DFT results

[r2SCAN meta-GGA] HfZr3N4 (R-3m), dilute Ti solute: ΔH_sol(Ti) = -2.59 eV, ΔH_sol(Ti) at saturation = 0.10 eV, misfit volume of Ti = -3.4 Å3
[r2SCAN meta-GGA] Hf6N5 (C2/m), dilute Ti solute: ΔH_sol(Ti) = -0.40 eV, ΔH_sol(Ti) at saturation = 0.14 eV, misfit volume of Ti = -3.5 Å3
[r2SCAN meta-GGA] Nb3B4 (Immm, orthorhombic), isolated Ti impurity: ΔH_sol(Ti) = -2.03 eV, ΔH_sol(Ti) at saturation = 0.07 eV, misfit volume of Ti = -1.8 Å3
[r2SCAN meta-GGA] ScZr6N8 (Fm-3m, cubic), isolated Ti impurity: ΔH_sol(Ti) = -3.53 eV, ΔH_sol(Ti) at saturation = -0.62 eV, misfit volume of Ti = -2.5 Å3
[r2SCAN meta-GGA] Co3Ir7 (C2/m), dilute Ti solute: ΔH_sol(Ti) = -2.71 eV, ΔH_sol(Ti) at saturation = 0.56 eV, misfit volume of Ti = 3.6 Å3
[r2SCAN meta-GGA] YZr4N6 (Cmcm, orthorhombic), isolated Ti impurity: ΔH_sol(Ti) = -2.51 eV, ΔH_sol(Ti) at saturation = 0.35 eV, misfit volume of Ti = -4.9 Å3
[r2SCAN meta-GGA] Nb2Mo2C3 (C2/m), dilute Ti solute: ΔH_sol(Ti) = -1.96 eV, ΔH_sol(Ti) at saturation = 0.09 eV, misfit volume of Ti = -2.1 Å3
[r2SCAN meta-GGA] TaNbW (Fmm2, orthorhombic), isolated Ti impurity: ΔH_sol(Ti) = 0.03 eV, ΔH_sol(Ti) at saturation = 0.03 eV, misfit volume of Ti = 1.5 Å3
[r2SCAN meta-GGA] MoRu3 (P63/mmc), dilute Ti solute: ΔH_sol(Ti) = -0.61 eV, ΔH_sol(Ti) at saturation = 1.05 eV, misfit volume of Ti = 0.3 Å3
[r2SCAN meta-GGA] AlB2-type ZrB2 (P6/mmm), dilute Ti solute: ΔH_sol(Ti) = -2.90 eV, ΔH_sol(Ti) at saturation = 0.44 eV, misfit volume of Ti = -4.6 Å3